HISS run on Cs2SnBrI3 (space group Immm), (100) surface, 8.6 Å film finished: electron affinity (EA) = 3.06 eV
rev-vdW-DF2 run on (1 0 0) CdZn4SeTe4 surface (space group Imm2, No. 44), 4.3 Å film finished: electron affinity (EA) = 3.15 eV
HSE run on lead tin sulfide Pb3SnS4 (space group P21/m, No. 11), (0 1 0) face, 10.3 Å film finished: electron affinity (EA) = 3.43 eV
HISS run on Sr2CaBN3 (space group P4/mmm), (110) surface, 10.4 Å film finished: electron affinity (EA) = 1.22 eV